Simulation summary

MACE-MPA-0 (machine-learned potential) gives tetragonal Hf4Ru5In (space group P4/mmm) a mean atomic volume of 17.0 Å3/atom.

rev-vdW-DF2 gives monoclinic BiSe2 (space group C2/m) an orientationally averaged effective hole mass (harmonic average) of 0.219 m0.

PBEsol predicts that Co2In2Cu (space group R3m) has a density ρ of 9.116 g/cm^3, an average nearest-neighbor distance of 2.571 Å, a unit-cell edge length a of 2.924 Å, a lattice parameter c of 30.34 Å and an average nearest-neighbor distance at the 12-coordinate In site of 2.802 Å.

HLE17 gives orthorhombic CsAgSe (space group Cmcm) an average electron effective mass of 0.52 m0.

PET-MAD-S 1.6 (machine-learned potential) gives tetragonal TaW7 (space group I4/mmm) a mean atomic volume of 16.2 Å3/atom.

r2SCAN predicts that tetragonal Rb2GeClBr5 (space group I4mm) has a ΔHf of -1.42 eV per atom.

vdW-DF2 predicts that Hg2SiTe4 (space group I-42m) has a softest optical mode frequency at q = 0 (negative if unstable) of 29.75 1/cm.

PBEsol gives monoclinic YSO (space group Cm) a K0 of 87 GPa.

r2SCAN predicts that triclinic Nb3VAu2 (space group P1) has a density of states N(E) averaged over approximately EF ± 0.2 eV of 0.657 states/eV per atom.

r2SCAN gives CaMoS4 (space group I41/a) a calculated E_gap of 0.75 eV.

OFR2 gives rhombohedral Ta3Y2S6 (space group R32) a density of states N(E) averaged over approximately EF ± 0.4 eV of 0.583 states/eV per atom.

LDA predicts that W2RuB2 (space group P4/mbm) has a calculated E_gap of 0.00 eV.

HSE06 gives rhombohedral CsNbO3 (space group R3m) a calculated direct gap Eg,dir of 5.255 eV.

MACE-MPA-0 (machine-learned potential) gives tetragonal HfVCoSi2 (space group I-4m2) (remark: without LO-TO splitting) a maximum zone-center phonon frequency (no LO-TO splitting) of 563 1/cm.

PBEsol predicts that CuInSn2O6 (space group R3) (+1% uniaxial strain along [11-20]) (remark: doubtful: the average over energy may be far from the value at the Fermi level itself, and can even change the other way) has a density of states N(E) averaged over approximately EF ± 0.2 eV of 0.695 states/eV per atom.

PBEsol predicts that Ti3Ag2 (space group I4/mmm) has a softest optical mode frequency at q = 0 (negative if unstable) of 124.9 1/cm.

HSE06+D3 predicts that SbAlI6 (space group C2/m) has a calculated E_gap of 2.90 eV.

LAK predicts that rhombohedral Zr4N3 (space group R3m) (under biaxial strain of +0.8% in the (0001) plane) (remark: doubtful: the average over energy may be far from the value at the Fermi level itself, and can even change the other way) has a density of states N(E) averaged over approximately EF ± 0.2 eV of 0.657 states/eV per atom.

r2SCAN predicts that chalcopyrite ZnSiAs2 (space group I-42d) (+3.6% uniaxial deformation along [001], cell otherwise fixed) has an orientationally averaged effective hole mass (harmonic average) of 0.192 m0, a total energy per atom referenced to zero strain of 9.787 meV/atom and a σ (uniaxial, tension positive) of 4.113 GPa.

SevenNet-l3i5 (machine-learned potential) gives tetragonal Re3P (space group I-4) a Hill-averaged shear modulus GH of 29.33 GPa, a VRH Young's modulus of 84.82 GPa, a C11 of 342.5 GPa, a C12 of 219.3 GPa, a C13 of 234.1 GPa and a C33 of 304.6 GPa.

HSE06+D3 gives C2H8NO2P (space group P21/c) a calculated E_gap of 6.76 eV.

PBEsol predicts that cubic MgLa3Ru (space group Pm-3m) has a ΔHf of -0.11 eV per atom.

LDA gives orthorhombic MnPt2Al (space group Cmmm) (remark: not the ground state) a softest optical mode frequency at q = 0 (negative if unstable) of 29.00 1/cm.

r2SCAN gives monoclinic BaSrTl4O4 (space group P2/m) an average electron effective mass of 0.32 m0.

rev-vdW-DF2 gives monoclinic HfZr3Si2Ge2 (space group Pm) (cell parameters taken from HfTi3Si2Ge2) a density of states N(E) averaged over approximately EF ± 0.2 eV of 0.218 states/eV per atom.

PBEsol predicts that triclinic Ag2Zn2AlGaSe6 (space group P1) ([010] axis strained uniaxially by -1.5%) (remark: doubtful: the gap is so narrow that the bands may be inverted) has an average electron effective mass of 0.07 m0.

vdW-DF-cx gives PbHgZn2Se4 (space group P3m1) (remark: doubtful) an average electron effective mass of 0.62 m0.

PET-OMat-S (machine-learned potential) gives tetragonal Sr3Mg4La (space group P4/mmm) a Hill-averaged shear modulus GH of 14.02 GPa, a VRH Young's modulus of 34.56 GPa, a C11 of 31.72 GPa, a C12 of 18.33 GPa, a C13 of 15.69 GPa and a C33 of 31.13 GPa.

HSE06 gives Ag2PdAuSn2 (space group P4/nmm) (remark: doubtful: it includes the strain energy of another functional's geometry) a ΔHf of -0.20 eV per atom.

PBEsol gives monoclinic U2CoS5 (space group C2/c) a calculated E_gap of 0.00 eV.

r2SCAN gives cubic CaCu4In (space group F-43m) (under biaxial strain of +2% in the (110) plane) a density of states N(E) averaged over approximately EF ± 0.2 eV of 0.441 states/eV per atom, a total energy per atom referenced to zero strain of 5.917 meV/atom and a mean biaxial stress (tension positive) of 3.121 GPa.

PET-OMAD-S (machine-learned potential) gives Mg3Se2S (space group Pm) a ΔHf of -1.28 eV per atom.